Crystal	System	Functional	Magnetisation integrated within the O's atomic spheres at t = 70.17 fs [Bohr magnetons]
bare anatase TiO2(101)	recoil ejection of O from the surface, single recoil event of 9.947 eV, outermost O knocked outward at 0° to the surface normal, 2 O-Ti bonds to the substrate, 1.16 nm² supercell at 0 K	r2SCAN molecular dynamics	1.36